Simulation summary

ωB97X-D3(BJ) gives gaseous MoO2Cl(OH) (name: chloro(hydroxo)dioxomolybdenum) a largest oxygen–molybdenum–oxygen bond angle of 110 deg. ωB97X-D3(BJ) gives gaseous MoO2Cl(OEt)⁻ (doublet, anion of: chloro(ethoxo)dioxomolybdenum) a largest oxygen–molybdenum–oxygen bond angle of 116 deg.